First-principles data

At the GGA-PBEsol level, PbGeTi2O6 in P4/mmm shows an elastic constant C13 of 124.5 GPa, an elastic constant C33 of 328.1 GPa and an elastic constant C44 of 79.13 GPa.
According to LAK, RuNbO4 in Cmmm has a density of states within about 0.2 eV of the Fermi level of 0.346 states/eV per atom, a spin polarisation near the Fermi level of -71.85 % and a largest spin moment on one atom of 0.976 μB.
At the TPSS level, PdIn in P-3m1 (remark: doubtful) shows a mean Fermi velocity of 5.969 10⁵ m/s.
At the PET-MAD-S 1.6 (machine-learned potential) level, RuPt in R-3m (ε_biax = +0.5% in the (0001) plane) shows a lowest optical phonon at the zone centre (negative if imaginary) of 120.8 cm⁻¹.